Calculations on a (100)-oriented surface of Cs3Ag2Cl3Br2 (I4/mmm) (5.1 Å film) with DFT-HSE06 yield a calculated direct band gap of 4.169 eV. With DFT-HSE06, we obtain for Cs4O5At (I4) a DOS near EF (about ±0.4 eV) of 0.270 states/eV per atom. Calculations on Si substituting for Ga (4-fold site) in In4Ga2N5As (P1) (1 in 4) with DFT (LDA) yield a DOS near EF (about ±0.4 eV) of 0.137 states/eV per atom. Calculations on a (001)-oriented surface of beryllium diphosphide (C2/c) (7.5 Å film) with DFT-r2SCAN yield an ionization potential of 4.48 eV. Calculations on Ta4FePt (P4/mcc) with BEEF-vdW yield a DOS near EF (about ±0.4 eV) of 0.938 states/eV per atom. Calculations on a (110)-oriented surface of rock-salt strontium monosulfide (10.6 Å film) with DFT-HSE06 yield a mean nearest-neighbour (NN) spacing of 2.931 Å, a geometric slab thickness excluding atomic radii of 8.444 Å and a shortest interatomic distance of 2.886 Å. Calculations on Ru3CuAl2 (P-3m1) with SevenNet-0 (machine-learned potential) (remark: without LO-TO splitting) yield a highest-frequency Γ mode without LO–TO splitting of 291 cm⁻¹. With DFT-HSE06, we obtain for a (100)-oriented surface of YCoGe2 (Cmcm) (6.1 Å film) a vacuum work function of 4.14 eV. Calculations on V_Nb^{0} (site 3 of 3) in TaNb3W2C3 (P3m1) (36-atom cell) with r²SCAN+SOC yield a DOS near EF (about ±0.4 eV) of 0.429 states/eV per atom. With DFT-PBEsol, we obtain for Pd8SnAs2 (P-1) a volume of 15.5 Å³/atom. Calculations on the (11-20) surface of AuCrTe2 (R-3m) (5.9 Å film) with r²SCAN+rVV10 (remark: doubtful: it includes the strain energy of another functional's geometry) yield an E_surf of 0.62 J m⁻². With PBEsol+SOC, we obtain for CsFe2SbP (Cmcm) a magnetic moment of 0.24 μB/atom. Calculations on a (001)-oriented surface of Fe5Co6Al (Immm) (6.0 Å film) with DFT-HSE06 yield a DOS near EF (about ±0.2 eV) of 0.109 states/eV per atom, an electron spin polarization in an energy window around EF of 76.24 % and a maximum local spin moment of 3.318 μ_B. With DFT-r2SCAN, we obtain for Hg_Cd (site 4 of 4) in Cd4ZnS4Se (Imm2) (1 in 12) a substitution energy E_sub of 1.21 eV. With DFT-PBEsol, we obtain for a (110) film of Ca3Pd2Au (about 7 Å thick) a cell length a of 4.942 Å, a lattice constant b of 10.56 Å, a mean nearest-neighbour (NN) spacing of 2.940 Å and a distance between the outermost atomic planes of 5.069 Å. With DFT-PBEsol, we obtain for Hg substituting for Ga in Fe6IrGa (R-3m) (1 in 4) a cell length a of 4.092 Å, a lattice parameter c of 19.98 Å, a mean dopant-site bond length (CN = 8) of 2.573 Å and a relative change in mean atomic volume of 1.910 %.